Ge3Si5 (Amm2), neutral H interstitial, 32-atom cell, Si-rich
functional: DFT-PBE
remark: doubtful: it includes the strain energy of another functional's geometry
E_form: 1.5 eV

c-Si, neutral lattice vacancy, 32 atoms/cell
functional: DFT-PBEsol
remark: doubtful: the moment doesn't fit the electron count, so bands are partly filled on this k-mesh
calculated electronic gap between occupied and empty levels: 0.000 eV

PbBr2 (P6_3mc), nanosheet, 1L
functional: r2SCAN+rVV10
remark: doubtful
directionally averaged hole effective mass (harmonic mean): 2.467 m_0

V2AlC MAX phase
functional: RPBE
density of electronic states g(E) within roughly 0.4 eV on either side of the Fermi level: 0.547 states/eV per atom

HfPtS2Se2 (Pm), neutral S-on-Se antisite (next to 1 Hf and 2 Pt), 24-atom cell
functional: HSE06@PBE
calculated largest eigenvalue gap in the neighborhood of the Fermi level: 1.065 eV
calculated electronic gap between occupied and empty levels: 1.065 eV

CrBO3 (R-3c)
functional: DFT-r2SCAN
max. atomic spin moment m_s: 2.903 μ_B

TaMo3S5Se3 (P3m1)
functional: SevenNet-l3i5 (machine-learned potential)
remark: doubtful: it includes the strain energy of another functional's geometry
formation energy: -0.8 eV/atom

Ni2GeSi (0 1 0) (P2_1/m), thickness t = 3.4 Å
functional: SevenNet-0 (machine-learned potential)
surface energy σ: 1.1 J m-2